Calculated properties

According to DFT-PBEsol, HgMn₂Mg₃Te₆ (P3m1) (remark: not the ground state) has a cell volume per atom of 32.5 A^3/atom.
According to rVV10, SbO₂At (Cmcm) (biaxially strained by -1% in the (001) plane) has a total energy per atom referenced to zero strain of 1.712 meV per atom and a mean in-plane stress σ_∥ (positive = tensile) of -1.363 GPa.
At the SevenNet-l3i5 (machine-learned potential) level, PtPdH₆ (R3̄) (biaxially strained by +1.6% in the (101̄0) plane) shows a wavenumber of the lowest-lying optical phonon at the Brillouin zone centre (negative if imaginary) of -453.8 cm⁻¹.
According to rev-vdW-DF2, In3NPAs (P3m1) (at 4 GPa) has a D(E) averaged from about 0.2 eV below to about 0.2 eV above E_F of 0.114 states/eV per atom.